Simulation summary

We ran HSE06 on Ru_Co in MnCoGe (No. 194) (1/12 substitution) and found that its density of states within about 0.4 eV of the Fermi level is 0.277 states/eV per atom, its spin polarisation near the Fermi level is 0.23 %, its net spin moment of the cell is 53.52 μB and its largest spin moment on one atom is 3.785 μB.
We ran HSE06 on SrTl3 (111) (No. 221) (t_film = 11.3 Å) (remark: doubtful: the cells may differ in a second way, such as a distortion that only some of them made, so their differences needn't come from the stated change) and found that its work function is 3.31 eV.
We ran r²SCAN on Li_Ti (12-fold site) in Ti5Se4 (No. 87) (1/15 substitution) and found that its lattice constant a is 9.622 Å, its lattice constant c is 3.537 Å, its mean distance from the doped site to its 12 nearest neighbours is 2.781 Å and its change in volume per atom is -0.045 %.
When PdAu4In2 (Cmmm) is calculated with HSE06, the density of states within about 0.4 eV of the Fermi level is 0.310 states/eV per atom.
We ran LDA on ZnSiSb2 (110) (No. 122) (t_film = 10.7 Å) (remark: doubtful: it includes the strain energy of another functional's geometry) and found that its surface energy is 0.73 J/m².
We ran rVV10 on neutral V_S (next to 1 Hf and 2 Nb) in SnHfNb2S8 (No. 10) (24-atom host supercell, chemical potentials taken from the elemental phases) and found that its defect formation energy is 2.78 eV.
When Cs substituting for K (12-fold site) in K8Na3Tl13 (R-3m) (1 in 8) is calculated with HSE06, the density of states within about 0.4 eV of the Fermi level is 0.392 states/eV per atom.
We ran BEEF-vdW on Cs2AgCl3 (No. 62) and found that its calculated widest gap near the Fermi level is 3.219 eV and its calculated gap between filled and empty levels is 3.219 eV.
We ran optB86b-vdW on neutral Al_Pd in Mg3Pd4Al (No. 139) (32-site supercell) and found that its density of states within about 0.4 eV of the Fermi level is 0.358 states/eV per atom.
When Y2S2Se (No. 71) is calculated with MVS (remark: doubtful), the hole mass (harmonic mean over directions) is 0.737 m_e.
We ran PBEsol on Li2SrO2 (P-3m1) and found that its elastic constant C44 is 63.48 GPa, its Poisson's ratio (Hill average) is 0.238, its longitudinal speed of sound in a polycrystal is 6.448 km/s, its transverse speed of sound in a polycrystal is 3.783 km/s and its elastic Debye temperature is 547.3 K.
When PdCuZnAl (110) (No. 216) (t_film = 6.3 Å) is calculated with r²SCAN (remark: doubtful: the k-mesh, or the interpolation on it, may be too coarse), the density of states within about 0.2 eV of the Fermi level is 0.336 states/eV per atom.
When a nanosheet of Sb2Se3 (No. 14) (2-layer slab) is calculated with TM, the mean electron mass is 0.37 electron masses.
When BaSrNCl (11-20) (No. 160) (t_film = 15.7 Å) is calculated with r²SCAN, the ionization potential is 2.39 eV.
When W_Zr in HfZrN2 (No. 187) (1/9 substitution) is calculated with r²SCAN, the density of states within about 0.4 eV of the Fermi level is 0.262 states/eV per atom.
We ran LDA on neutral V_Sb (site 5 of 7) in InGa3Al3Sb7 (No. 1) (28-site supercell) (remark: doubtful) and found that its net spin moment of the cell is 0.346 μB and its largest spin moment on one atom is 0.027 μB.
When Bi_Pb in Sr2CaPbSe4 (No. 10) (1/4 substitution) is calculated with optB88-vdW (remark: doubtful: it includes the strain energy of another functional's geometry), the substitution energy is 1.82 eV.
When Sb substituting for Sn (next to 2 Bi, 6 Sc and 4 Sn) in Sc2Sn3Bi (I41/amd) (1 in 12) is calculated with r²SCAN, the substitution energy is -0.22 eV.
We ran HSE06 on YPtCuGa2 (No. 129) and found that its density of states within about 0.4 eV of the Fermi level is 0.429 states/eV per atom.
We ran vdW-DF-cx on neutral H_i in Au5In3 (No. 63) (32-site supercell) and found that its density of states within about 0.4 eV of the Fermi level is 0.318 states/eV per atom.
When Fe2Zr2CSi2 (100) (No. 12) (t_film = 4.0 Å) is calculated with MVS, the density of states within about 0.2 eV of the Fermi level is 0.815 states/eV per atom.
We ran PET-OMat-S (machine-learned potential) on neutral V_C (site 2 of 4) in Hf2Zr5C7 (No. 166) (42-atom host supercell, chemical potentials taken from the elemental phases) and found that its defect formation energy is 0.94 eV.
When the (10-10) surface of Hg2NbF6 (P-31m) (13.0 Å film) is calculated with HSE06, the work function is 6.31 eV.
We ran MS-B86bl on OsFeP2 (No. 26) and found that its energy of formation is -0.35 eV per atom.